Simulation summary

compound; space group; case; theory; remark; result
TaOCl2Br; C2/m; neutral O-site vacancy, supercell of 30 atoms; HSE06+D3(BJ); -; "calculated largest gap near E_F 1.965 eV; calculated energy separation between the highest filled and lowest empty states 0.950 eV; total magnetization of the cell 2 μ_B; largest atomic spin magnetic moment 0.264 μ_B"
Ag2TeSO6; Cm; -; SevenNet-l3i5+D3(BJ) (machine-learned potential); -; mean atomic volume 15.2 Å³ per atom
Cu2ZnAlTe4; I-42m; neutral Al on the Cu site, supercell of 32 atoms; r2SCAN+rVV10+SOC; -; DOS within ~0.4 eV of E_F 0.296 states/eV per atom
Ca2RhZn3; R-3m; neutral Rh on the Ca site, supercell of 24 atoms; HSE06; -; DOS within ~0.4 eV of E_F 0.375 states/eV per atom
Hf4S; P2/c; (001) surface, 5.7 Å film; rMS-RPBEl; -; DOS within ~0.2 eV of E_F 1.191 states/eV per atom
RbMo3S3; P6_3/m; Cs dopant on a Rb site, 1 of 4 replaced; PBEsol; -; substitution energy -0.13 eV
YSc5S6; C2/m; (0 1 0) surface, 11.0 Å slab; r2SCAN+SOC; doubtful; DOS within ~0.2 eV of E_F 0.424 states/eV per atom
HfTi3N; Pmn2_1; neutral Ti-site vacancy (13-fold site), relative to the pure elements, supercell of 30 atoms; PBEsol; -; ΔE_f 3.02 eV
Mn2TiCrTe6; R3; Bi dopant on a Mn site (next to 6 Te and 1 Ti), 1 of 8 replaced; HISS; -; "DOS within ~0.4 eV of E_F 0.333 states/eV per atom; degree of spin polarisation around E_F 10.44 %; total magnetization of the cell 6.103 μ_B; largest atomic spin magnetic moment 4.625 μ_B"
MgHfBi; P4/nmm; (1 0 0) surface, 10.8 Å slab; HISS+SOC; -; DOS within ~0.2 eV of E_F 0.329 states/eV per atom
Cu4Ag2PdIn3Sn2; Pm; -; r2SCAN; -; DOS within ~0.4 eV of E_F 0.350 states/eV per atom
InAl3P3As; Pm; -; MS2; -; electron effective mass 0.42 m_e